Simulation summary

crystal & theory & remark & transition-state energy relative to the adsorbed reactant [eV] \\
\hline
*RuO(OH) → *RuO$_2$ + *H on RuAl(100) (Al-terminated) & r2SCAN+rVV10//rev-vdW-DF2 & the same calculation in rev-vdW-DF2 missed its lab check & 1.01 \\
the reaction Mo(CH3)Cl* → MoCl* + CH3* on Mo(321) & RPBE//rev-vdW-DF2 & - & 0.18 \\
decomposition of adsorbed Sc(CH$_3$C(CH$_2$)CH$_3$)Br$_2$ to adsorbed ScBr$_2$ and CH$_3$C(CH$_2$)CH$_3$ species on the Al/Sc-terminated (111) surface of Al$_3$Sc & r2SCAN+rVV10//rev-vdW-DF2 & the same calculation in rev-vdW-DF2 missed its lab check & 0.86 \\
reaction cyclo[CCHCHCHCHCH]* → cyclo[CCCHCHCHCH]* + H* on Mo/Si-terminated tetragonal MoSi2(110) & rev-vdW-DF2 & this method missed its lab check & 0.34 \\